{"compound": "Cl₂ adsorbed on amorphous SiO₂ functionalized with Si-CH₃ groups at 4.1 per nm²", "system": "coverage 0.69 per nm², reacted: split into CH3Cl (with CH3 from the surface, unbound) and Cl (on Si), 1 Cl-Cl bond opened", "method": "rev-vdW-DF2//r2SCAN+rVV10", "remark": "not checked against measurements; one small patch, and a learned potential made the glass; other products may be lower", "reactive adsorption energy relative to the gas-phase molecule (negative = exothermic) [eV]": -3.40}
{"compound": "clean RuAl(110) with adsorbed SiH₂I₂", "system": "coverage 1.00 per nm², reacted: split into SiH (on Ru), H (on Ru), I (on Ru) and I (on Al and Ru), 1 Si-H and 2 I-Si bonds opened", "method": "vdW-DF2", "remark": "the same calculation in r2SCAN+rVV10 missed its lab check; other products may be lower", "reactive adsorption energy relative to the gas-phase molecule (negative = exothermic) [eV]": -3.40}
{"compound": "MoO₂Cl₂ on fluorinated anatase TiO₂(101), 5.2 terminal + 5.2 bridging F per nm²", "system": "coverage 0.86 per nm², reacted: MoO2FCl2 (with F from the surface, on F and Ti)", "method": "r2SCAN+rVV10", "remark": "not checked against measurements; other products may be lower", "reactive adsorption energy relative to the gas-phase molecule (negative = exothermic) [eV]": -0.57}
{"compound": "F adsorbed on Ge(111):H, one H per top Ge atom", "system": "coverage 0.80 per nm², reacted: HF (with H from the surface, unbound)", "method": "rev-vdW-DF2//r2SCAN+rVV10", "remark": "not checked against measurements; other products may be lower", "reactive adsorption energy relative to the gas-phase molecule (negative = exothermic) [eV]": -3.29}
{"compound": "CF adsorbed on Ir(111)-(2×2)-O with 0.25 ML O in fcc hollows", "system": "coverage 0.98 per nm², reacted: split into CO (with O from the surface, on Ir) and F (on Ir), 1 C-F bond opened", "method": "r2SCAN+rVV10", "remark": "not checked against measurements; other products may be lower", "reactive adsorption energy relative to the gas-phase molecule (negative = exothermic) [eV]": -6.25}
{"compound": "SiH₂Cl₂ on GaN(0001) where each top Ga atom carries either OH (three in four) or H₂O (one in four)", "system": "coverage 0.95 per nm², reacted: split into SiOH3Cl (with OH from the surface, unbound) and Cl (on Ga), 1 Si-Cl bond opened", "method": "ωB97M-V//r2SCAN+rVV10", "remark": "not checked against measurements; the slab has an unscreened polarization field; the surface is metastable, as it has a lower form; other products may be lower", "reactive adsorption energy relative to the gas-phase molecule (negative = exothermic) [eV]": -1.18}
{"compound": "trisilylamine adsorbed on bare Cu2O(111)", "system": "coverage 0.81 per nm², reacted: split into Si3NH8 (on Cu and O) and H (on Cu), 1 Si-H bond opened", "method": "r2SCAN+rVV10", "remark": "not checked against measurements; the surface is metastable, as it has a lower form; other products may be lower", "reactive adsorption energy relative to the gas-phase molecule (negative = exothermic) [eV]": -2.83}
{"compound": "W(CO)₆/C54-TiSi₂(001) adsorption system with a bare substrate", "system": "coverage 0.64 per nm², reacted: split into WC6O5 (on Si and Ti) and O (on Si and Ti), 1 C-O bond opened", "method": "optB88-vdW", "remark": "not checked against measurements; the thin slab distorts; the surface is metastable, as it has a lower form; other products may be lower", "reactive adsorption energy relative to the gas-phase molecule (negative = exothermic) [eV]": -4.12}
{"compound": "Al(CH3)3 on a clean AlN(10-10) slab", "system": "coverage 1.08 per nm², reacted: split into AlC2H6 (on Al and N) and CH3 (on Al), 1 Al-C bond opened", "method": "RPBE-D3//r2SCAN+rVV10", "remark": "not checked against measurements; counts from the monomer, though the vapour can be largely dimers; other products may be lower", "reactive adsorption energy relative to the gas-phase molecule (negative = exothermic) [eV]": -3.20}
{"compound": "WF₆/Ti(0001), clean surface", "system": "coverage 0.84 per nm², reacted: split into WF2 (on Ti) and 4 × F (on Ti), 4 W-F bonds opened", "method": "r2SCAN+rVV10", "remark": "this method missed its lab check; the slab's magnetism is unchecked; the slab's magnetism is probably much exaggerated; other products may be lower", "reactive adsorption energy relative to the gas-phase molecule (negative = exothermic) [eV]": -10.63}
{"compound": "CH₃ on Ru(0001) with every fcc hollow filled by H", "system": "coverage 0.99 per nm², reacted: CH4 (with H from the surface, unbound)", "method": "RPBE", "remark": "not checked against measurements; other products may be lower", "reactive adsorption energy relative to the gas-phase molecule (negative = exothermic) [eV]": -2.02}
{"compound": "SF₆/Si(100)-(2×1)-H (one H bonded to each dimer atom)", "system": "coverage 0.85 per nm², reacted: split into SF4 (unbound) and 2 × F (on Si), 2 S-F bonds opened", "method": "r2SCAN+rVV10", "remark": "not checked against measurements; other products may be lower", "reactive adsorption energy relative to the gas-phase molecule (negative = exothermic) [eV]": -3.63}
{"compound": "BCl₃ adsorbed on the fluorinated wurtzite ZnO(10-10) surface with a surface F density of 11.9 nm⁻²", "system": "coverage 0.75 per nm², reacted: split into BCl2 (on O) and Cl (on Zn), 1 B-Cl bond opened", "method": "ωB97M-V//r2SCAN+rVV10", "remark": "not checked against measurements; the surface is metastable, as it has a lower form; other products may be lower", "reactive adsorption energy relative to the gas-phase molecule (negative = exothermic) [eV]": -2.05}
{"compound": "H₂Se/α-Al₂O₃(0001) (clean surface)", "system": "coverage 0.73 per nm², reacted: split into SeH (on Al) and H (on O), 1 Se-H bond opened", "method": "r2SCAN+rVV10", "remark": "not checked against measurements; other products may be lower", "reactive adsorption energy relative to the gas-phase molecule (negative = exothermic) [eV]": -1.68}
{"compound": "HBr adsorbed on bare rutile SnO2(110)", "system": "coverage 0.78 per nm², reacted: split into Br (on Sn) and H (on O), 1 Br-H bond opened", "method": "r2SCAN+rVV10", "remark": "not checked against measurements; depends on the slab's thickness", "reactive adsorption energy relative to the gas-phase molecule (negative = exothermic) [eV]": -2.61}
{"compound": "H₂S on θ = 0.5 ML O (threefold hollows, 2×1) on Mo(110)", "system": "coverage 0.89 per nm², reacted: split into SH (on Mo) and H (on Mo), 1 S-H bond opened", "method": "rev-vdW-DF2", "remark": "not checked against measurements; other products may be lower", "reactive adsorption energy relative to the gas-phase molecule (negative = exothermic) [eV]": -1.76}